First-principles data

monoclinic CsLiTeBr4Cl2 [C2, No. 5] by BLYP+D3(BJ) → CBM effective mass 1.49 m₀
rhombohedral Ti4C3Bi [R-3m, No. 166], neutral titanium vacancy (6-fold site), cell size N_atoms = 32 by HSEsol → density of states N(E) averaged over approximately EF ± 0.4 eV 0.387 states/eV per atom